Computed values

crystal  space group  case  functional  atomic volume [A^3/atom]
Pt2GeSi  P21/m  +1% biaxial strain in the (001) plane  PBEsol  15.7
Zn4SSe2Te  Cm  -  Stillinger-Weber (force field)  23.5
In6AlBN2P6  Imm2  +2.25% uniaxial strain along [010]  PET-OMAD-S+D3(BJ) (machine-learned potential)  19.8
CuAu2Sb2  I4/mmm  -  PBE  22.4